We ran DFT-LDA on the (110) face of MoPt [Pmma] (film thickness 8.1 Å) and found that its work function is 4.84 eV.
When K_{Hf} (15-fold site) in Hf5Si3 [P6_3/mcm] (1 in every 20 substituted) is calculated with r2SCAN meta-GGA, the lattice constant a is 7.885 Å, the lattice constant c is 5.557 Å, the mean distance from the doped site to its 15 nearest neighbours is 3.284 Å and the change in volume per atom is 2.204 %.
When Ni2ZrGe2 [P4/nmm] is calculated with r2SCAN meta-GGA, the lattice constant a is 3.842 Å, the lattice constant c is 9.889 Å, the density is 8.052 g/cm³, the mean distance to the nearest neighbour is 2.424 Å and the shortest distance between two atoms is 2.265 Å.
When a neutral Ru vacancy (site 1 of 3) in Y4Ru3Rh [P4/mmm] (32-atom cell) is calculated with HSE06 hybrid DFT, the density of states within about 0.4 eV of the Fermi level is 0.512 states/eV per atom.
When In_{Sn} in CuMgRhSn [F-43m] (with 7.69% indium) is calculated with r2SCAN meta-GGA, the lattice constant a is 6.308 Å, the mean distance from the doped site to its 8 nearest neighbours is 2.763 Å and the change in volume per atom is -0.008 %.
We ran r2SCAN meta-GGA on the (110) surface of Nb5Cu [P4/mmm] (7.0 Å film) and found that its surface energy is 2.30 J/m2.
We ran PET-MAD-S 1.6 (machine-learned potential) on the (11-20) face of ordered Mg0.2Cd0.4Hg0.4Te [R3m] (film thickness 4.6 Å) and found that its surface energy is 0.22 J/m2.
When Ga8Sn [I4/mmm] is calculated with HSE12, the computed band gap is 0.00 eV.
We ran HSE06+D3(BJ) on vanadium replacing W (site 2 of 3) in ReS2Se6W3 [Pm] (1 in every 6 substituted) and found that its density of states within about 0.4 eV of the Fermi level is 0.176 states/eV per atom.
We ran r2SCAN meta-GGA on SbSiV [P4/nmm] and found that its lattice constant a is 3.542 Å, its lattice constant c is 7.806 Å, its density is 6.808 g/cm³, its mean distance to the nearest neighbour is 2.598 Å and its shortest distance between two atoms is 2.505 Å.
We ran DFT (PBEsol) on Cu2MnNi [I4/mmm] and found that its lattice constant a is 3.510 Å, its lattice constant c is 7.428 Å, its density is 8.736 g/cm³, its mean distance to the nearest neighbour is 2.482 Å and its shortest distance between two atoms is 2.482 Å.
When neutral Y_{i} in Pd9TiY2 [P4/mmm] (supercell size: 24 atoms, reference: pure elements) is calculated with DFT (PBEsol) (remark: doubtful: the cell's symmetry or starting geometry may have kept it from a lower structure), the defect formation energy is 6.02 eV.
When the (001) face of NiO5Ti2 [Cmcm] (film thickness 4.9 Å) is calculated with SevenNet-l3i5 (machine-learned potential), the surface energy is 1.17 J/m2.
When the (110) face of HfMg3Pd4 [P4/mmm] (film thickness 9.2 Å) is calculated with DFT (PBEsol), the density of states within about 0.2 eV of the Fermi level is 0.501 states/eV per atom.
We ran r2SCAN+rVV10 on La6NO5 [C2/m] and found that its volume is 17.1 Å³/atom.
We ran PET-OMat-S (machine-learned potential) on AuBS2 [P2_1] and found that its shear modulus (Hill average) is 27.26 GPa, its Young's modulus (Hill average) is 69.52 GPa, its highest zone-centre vibration of the computed cell is 763.9 cm⁻¹, its Poisson's ratio (Hill average) is 0.275, its longitudinal speed of sound in a polycrystal is 3.785 km/s and its transverse speed of sound in a polycrystal is 2.108 km/s.